{"compound": "amorphous SiO2 with 4.1 OH per nm²", "system": "reaction O-H* + MoOCl4 → O-MoOCl3* + HCl at a full inhibitor layer of acetic acid (bound by AcOH + OH* → C2H3O2* + H2O; 3.4 per nm²), less one molecule per cell,, 1.45 nm² cell, gas at 10 Pa", "method": "transition-state theory on HSE06-D3(BJ)//r2SCAN+rVV10", "remark": "not checked against measurements; one patch of a glass that a learned potential made; the slab has a lower form; with estimated vibrations", "Arrhenius activation energy Ea with the adsorbed state as initial state, T = 400 °C [eV]": 1.14, "log10 of the forward rate constant from the adsorbed state (s⁻¹) at 400 °C": 4.7, "base-10 logarithm of the reverse rate coefficient in s⁻¹ at 400 °C": 6.3, "base-10 logarithm of the reactive sticking coefficient, 400 °C": -5.5}